DFT results

## MoAs (space group P6_3/mmc, No. 194), P substituting for As, 25% P substitution
DFT-PBE results
mean density of states in a window of roughly ±0.4 eV centred on EF: 0.488 states/eV per atom